First-principles data

With r²SCAN+rVV10, we obtain for Hg3GeO4 (P1) a calculated smallest direct gap of 2.461 eV.
Calculations on Co₂Cu₂Ni (P1̄) (P1̄ atomic arrangement with 61% mixed pairs) with r2SCAN yield a formation energy of 0.09 eV per atom.
Calculations on L1₂-ordered Pt₃Ag (uniaxial strain ∥ [110]: +1%) with HSE06 (remark: doubtful) yield a density of states within about 0.2 eV of the Fermi level of 0.548 states/eV per atom.
With PBEsol, we obtain for CdZn₃Se₂Te₂ (Pmm2) a volume of 26.5 Å³ per atom.
Calculations on NaCaIrH6 (I-4m2) with MACE-MPA-0 (machine-learned potential) yield a volume of 10.5 Å³ per atom.
Calculations on TaPtSe4 (C2/c) with r²SCAN+D3(BJ) yield a volume of 22.6 Å³ per atom.
Calculations on Ta3CrAl2C2 (P3m1) with HSEsol yield a density of states within about 0.2 eV of the Fermi level of 0.274 states/eV per atom.
Calculations on MgV₂O₅ (Cmcm) (pressure: 3 GPa) with HSE06 yield a largest spin moment on one atom of 1.026 μB.